First-principles data

Calculations on an In atom (bonded to 6 O; 3.73 Å from the defect) at an O vacancy (charge +2; the missing O was bonded to 1 Ga and 2 Zn; nearest metals Zn at 2.0 Å, Zn at 2.0 Å, Ga at 2.6 Å, Ga at 2.9 Å and In at 3.7 Å) in amorphous InGaZnO$_{4}$ (a-InGaZnO$_{4}$) with r²SCAN (remark: not checked against measurements; a learned potential made the glass; includes a lasting rearrangement of the glass; without the cell's charged background, about 0.2 eV higher per unit of positive charge; with the core hole its sign may differ) yield an initial-state In 1s binding-energy shift (relative to its element's mean in the defect-free film) of 0.18 eV and an initial-state In 1s binding-energy shift (relative to the same atom without the defect) of 0.09 eV.